1. Ca-doped polar orthorhombic ZrO2 (Pca2₁) with Ca on 6.25% of cation sites and charge-compensating vacancies on 3.12% of O sites, (001) film at +2% biaxial strain, one quasi-random Zr30Ca2O62 cell, single domain, axis 1 the long one and 3 along the polarization as counted from fluorite: DFT (r2SCAN) (remark: not checked against measurements; the polar phase is strongly distorted; functionals disagree widely) d33,f along the film normal -8.52 pm/V
2. polar orthorhombic (Pca21) Hf0.75Zr0.25O2 with Ge on 6.25% of the cation sites, stress-free, one quasi-random Hf23Zr7Ge2O64 cell, single domain, axis 1 the long one and 3 along the polarization as counted from fluorite: DFT (PBEsol) (remark: not checked against measurements) substrate-clamped piezoelectric response d33,f along c -4.37 pm/V
3. Ba-doped polar orthorhombic Hf0.5Zr0.5O2 (Pca2₁) with Ba on 6.25% of cation sites and charge-compensating vacancies on 3.12% of O sites, (001) film at 0% biaxial strain, one quasi-random Hf15Zr15Ba2O62 cell, single domain, axis 1 the long one and 3 along the polarization as counted from fluorite: DFT (PBEsol) (remark: not checked against measurements) d33,f along the film normal -4.81 pm/V